crystal & symmetry & method & remark & energy of mixing ΔE$_{mix}$ (reference states: Bi$_{2}$Se$_{3}$ and Sb$_{2}$Se$_{3}$, both in space group P$\bar{3}$m1) [meV atom⁻¹] \\
\hline
Bi$_{4}$Sb$_{2}$Se$_{9}$ & C2/m & N12-SX & doubtful: it includes the strain energy of another functional's geometry & -3.794 \\